scalar-relativistic LDA gives the oxygen–calcium neutral-atom pair in isolation (spin-polarized (unrestricted), lowest state found) (remark: unlike r2SCAN's) a 2M_S at R = 0.4 Å of 2 and a 2M_S at R = 0.45 Å of 2.

scalar-relativistic ωB97M-V predicts that the zirconium–lead neutral-atom pair in isolation (spin-polarized (unrestricted), lowest state found) (remark: unlike r2SCAN's) has a 2M_S at R = 0.4 Å of 2, a 2M_S at R = 1.8 Å of 0.00, a 2M_S at R = 2 Å of 0.00 and a 2M_S at R = 2.4 Å of 0.00.

scalar-relativistic MP2 predicts that an isolated pair of neutral N and Rh atoms (lowest electronic state found, spin-unrestricted) (remark: unlike r2SCAN's) has a 2M_S at R = 0.6 Å of 0.00, a 2M_S at R = 1.4 Å of 0.00 and a 2M_S at R = 1.5 Å of 0.00.

scalar-relativistic r2SCAN predicts that the aluminum–selenium neutral-atom pair in isolation (spin-polarized (unrestricted), lowest state found) has a 2M_S at R = 0.5 Å of 1, a 2M_S at R = 0.7 Å of 1, a 2M_S at R = 0.8 Å of 1, a 2M_S at R = 0.9 Å of 1, a 2M_S at R = 1 Å of 1 and a 2M_S at R = 1.1 Å of 1.

scalar-relativistic ωB97M-V gives the calcium–tellurium neutral-atom pair in isolation (spin-polarized (unrestricted), lowest state found) (remark: unlike r2SCAN's) a 2M_S at R = 0.35 Å of 0.00 and a 2M_S at R = 1.4 Å of 0.00.

scalar-relativistic LDA predicts that the fluorine–cesium neutral-atom pair in isolation (spin-polarized (unrestricted), lowest state found) (remark: unlike r2SCAN's) has a 2M_S at R = 0.2 Å of 0.00.

scalar-relativistic MP2 predicts that the iron–palladium neutral-atom pair in isolation (spin-polarized (unrestricted), lowest state found) (remark: unlike r2SCAN's) has a 2M_S at R = 1.3 Å of 0.00 and a 2M_S at R = 1.4 Å of 2.

scalar-relativistic r2SCAN predicts that the molybdenum–rhodium neutral-atom pair in isolation (spin-polarized (unrestricted), lowest state found) (remark: spin-contaminated, so the true ground state's may differ) has a 2M_S at R = 0.45 Å of 1, a 2M_S at R = 0.7 Å of 3 and a 2M_S at R = 2 Å of 3.